Simulation summary

Y₃CoInS₇ (P6₃) was studied in SevenNet-0 (machine-learned potential), where its bulk elastic modulus equals 54 GPa.
Within SevenNet-0 (machine-learned potential), ScAuGa (P-62m) is found to have a bulk elastic modulus of 103 GPa.
Within r2SCAN+rVV10, Re₂Sn₂S₇Se (P3m1) is found to have a bulk elastic modulus of 33 GPa.
PtZr₃S₆Se₂ (R3̄m) was studied in r2SCAN, where its bulk elastic modulus equals 43 GPa.
Within LDA, KIrS₂ (P3̄m1) is found to have a bulk elastic modulus of 84 GPa.
YZn2Al (P63/mmc) (on the lattice of YPd2Al) was studied in PBEsol, where its bulk elastic modulus equals 82 GPa.
CuPt₃Au₃In₃ (P3m1) was studied in PET-OMat-S (machine-learned potential), where its bulk elastic modulus equals 114 GPa.
Within MACE-MPA-0 (machine-learned potential), Ba₂CN₂Cl₂ (C2/m) is found to have a bulk elastic modulus of 36 GPa.
Ti4GaS8 (F-43m) was studied in PET-OMat-S (machine-learned potential), where its bulk elastic modulus equals 60 GPa.
Within PBEsol, Ni₁₂AlAs₃ (P4/mmm) is found to have a bulk elastic modulus of 210 GPa.
Within PET-MAD-S 1.6 (machine-learned potential), In₃Al₃As₅Sb (P3m1) is found to have a bulk elastic modulus of 59 GPa.
Within SevenNet-l3i5+D3(BJ) (machine-learned potential), Sr2AgO2I (R-3m) is found to have a bulk elastic modulus of 52 GPa.
LiAg₆Al (P4/mmm) was studied in PBEsol, where its bulk elastic modulus equals 103 GPa.
Ca2TaIr4Si3 (P-4m2) was studied in r2SCAN, where its bulk elastic modulus equals 162 GPa.
LaPtPb2Si (I4mm) was studied in PBEsol, where its bulk elastic modulus equals 81 GPa.
Cd₃Mg₂Se₄Te (Imm2) was studied in SevenNet-l3i5+D3(BJ) (machine-learned potential), where its bulk elastic modulus equals 46 GPa.